Simulation summary

crystal & system & method & remark & core-level Hf 4f7/2 binding-energy shift (relative to the substrate's own line) [eV] & initial-state part of the Hf 4f7/2 shift (relative to the substrate's own line) [eV] & final-state (screening) part of the Hf 4f7/2 shift (relative to the substrate's own line) [eV] \\
\hline
fluorinated m-HfO$_{2}$($\bar{1}$11) slab with 18.3 F atoms per nm² of surface & surface Hf atom (bonded to 5 F and 2 O, and to N of the adsorbate; 1.1 Å below the adsorbate-free surface's top heavy atom) beside intact adsorbed Zr(NMe2)4, adsorbed at a surface density of 0.76 × 10¹⁴ per cm² & r²SCAN ΔSCF on r²SCAN+rVV10 geometries & its lab check passed, but had no case like this; the surface is metastable, as it has a lower form; a bond of the surface opens; less sure for a transition metal in a compound & 1.30 & 1.11 & 0.19 \\